monoclinic Fe4 Ni1 Pd3 (C2/m, No. 12) was studied in hybrid DFT (HSE06), where its calculated energy band gap equals 0.00 eV.
Within hybrid DFT (HSE06), monoclinic La2 O5 Si1 (C2/c, No. 15) is found to have a calculated energy band gap of 6.28 eV. In experiments on La2 O5 Si1 (P21/c), the optical gap is 4.94 eV (undoped, indirect Tauc plot, diffuse reflectance).
Within hybrid DFT (HSE06), rhombohedral Cd1 O6 Rh1 Sr3 (R-3c, No. 167) is found to have a calculated energy band gap of 1.40 eV.
V6CoRh5 (Immm) was studied in DFT (r2SCAN), where its calculated energy band gap equals 0.00 eV.
Within hybrid DFT (HSE06), monoclinic F5 Tl2 V1 (C2/c, No. 15) is found to have a calculated energy band gap of 3.56 eV.
Within DFT (r2SCAN), orthorhombic Al9 Mg2 Sr3 (Immm, No. 71) is found to have a calculated energy band gap of 0.00 eV.
Within hybrid DFT (HSE06), LaPO4 (P6222) is found to have a calculated energy band gap of 7.04 eV. Experimentally, LaPO4 (P21/c) has a band gap of 8.7 eV.
orthorhombic As1 Bi1 Mg2 O6 (Cmcm, No. 63) was studied in GW (G0W0@r2SCAN), where its calculated energy band gap equals 5.81 eV.
monoclinic Cs2 Ge1 S1 Te2 (C2/m, No. 12) was studied in r2SCAN+rVV10, where its calculated energy band gap equals 1.72 eV.
Within hybrid DFT (HSE06), tetragonal Au1 Cu1 Ni2 (I-4m2, No. 119) is found to have a calculated energy band gap of 0.00 eV.
Within hybrid DFT (HSE06), orthorhombic Fr2 Ni1 S4 V1 (Fddd, No. 70) is found to have a calculated energy band gap of 1.91 eV.
Within DFT (r2SCAN), VCoCuGa (F-43m) is found to have a calculated energy band gap of 0.12 eV.
Within DFT (r2SCAN), tetragonal Ir1 Nb1 Ta2 (P42/mmc, No. 131) is found to have a calculated energy band gap of 0.00 eV.
Within DFT (r2SCAN), hexagonal C1 Ge1 Nb1 Ti1 (P-6m2, No. 187) is found to have a calculated energy band gap of 0.00 eV.
Within hybrid DFT (HSE06), trigonal Ge1 In1 Te3 (P-31m, No. 162) is found to have a calculated energy band gap of 1.05 eV.
triclinic Cs1 F6 Ge1 V1 (P1, No. 1) was studied in r2SCAN+U, where its calculated energy band gap equals 2.06 eV.